First-principles data

CoNiGa2 in Fm-3m, (110) slab, slab: large by r²SCAN => ΔE_H* (r2SCAN) -0.20 eV, ΔE_Cl* (r2SCAN) -0.81 eV, hydrogen adsorption energy minus chlorine adsorption energy with the r2SCAN meta-GGA functional 0.60 eV
ScCuBe3Zn in P-6m2, (11-21) slab by r²SCAN => specific surface energy 2.0 J m-2
YZrAsS in R3m by GGA-PBEsol => cell volume per atom 20 A^3/atom
La2AcBC2N in Cmcm, (201) slab by r²SCAN => specific surface energy 0.9 J m-2
Mg2CdAs2 in Ibca, (010) slab by r²SCAN => specific surface energy 0.7 J m-2
NiTlBi2 in Pnma by r²SCAN => cell volume per atom 28 A^3/atom
CrC16S7F48 in Cm by r2SCAN+rVV10 => total magnetic moment per atom 0.0 μB/atom
NaHoGe2Te4 in R-3m by r2SCAN+rVV10 => shear modulus μ 23 GPa, modulus of elasticity 58 GPa
Te6S3O20 in Pm by HSE06 => calculated direct band gap 3.51 eV
Ba3PbBi4O12 in R-3 by r²SCAN => cell volume per atom 16 A^3/atom
KNa3 in P6_3/mmc, dilute solid solution of copper by r²SCAN => solution energy of Cu 1.30 eV, E_sol(Cu) at the solubility limit 1.30 eV, change in supercell volume due to one Cu atom -53.3 Å3, heat of solution at saturation minus that from the element 0.00 eV
Be4B6O13 in P3 by HSE06 => formation energy from the elements -2.5 eV/atom
Y2Ni2O7 in Fd-3m, temperature: 300, carriers: electrons, doping: 19 by r2SCAN+U => calculated Eg^SOC 0.87 eV
Mg2Be6Te3Se5 in P1 by r2SCAN+rVV10 => formation energy from the elements -0.8 eV/atom
Ca2Pb2YInTe6 in C2/m, H interstitial by r2SCAN, against HSE06's band edges => donor ionisation energy (EC − ED) 1.24 eV, acceptor CTL w.r.t. VBM 0.04 eV, trap depth of the deepest defect level, relative to the nearest band edge 0.04 eV, formation energy of H_i⁺ at the VBM relative to H2 gas 1.71 eV
vanadium aluminium carbide MAX phase in P6_3/mmc, neutral missing Al atom, Al-rich by r²SCAN => ΔEf 3.0 eV
B14As3P11 in C2, (001) slab by r2SCAN+rVV10 => specific surface energy 2.3 J m-2
RbGdO2 in R-3m by HSE06 => calculated bandgap 5.0 eV
AgCdZnTe3 in C2/m by r2SCAN+rVV10 (remark: the magnetic order is undecided) => total magnetic moment per atom 0.0 μB/atom
Na2CuSbS4 in I-4, (301) surface by r²SCAN => specific surface energy 0.3 J m-2
Li2NdAgOTeS in Pmmn by r2SCAN+rVV10 => cell volume per atom 19 A^3/atom
ThP2O7 in P212121 by HSE06 => calculated direct band gap 7.25 eV, calculated Eg^SOC 7.23 eV
Zr3NbMoMnGe3 in Immm, (001) slab by r²SCAN => work function Φ 3.3 eV
W2MnB4 in Immm by r²SCAN => ρ 11.65 g cm⁻³, decomposition energy (negative if stable) 106 meV per atom, crystal binding energy relative to isolated atoms 6.57 eV/atom, density of states at the Fermi energy 0.32 per eV per atom